DFT results

Q: What does HISS give for a SnAs(10-10) slab (space group P63/mmc) (13.7 Å film)?
A: The computed band gap is 0.00 eV.